Calculated properties

1. Sc6SnGeO4 (#12): HSEsol computed bandgap energy 0.00 eV
2. Cs2RbTl3I6 (#12), -2.4% equibiaxial strain in (001): HSE06 computed bandgap energy 3.93 eV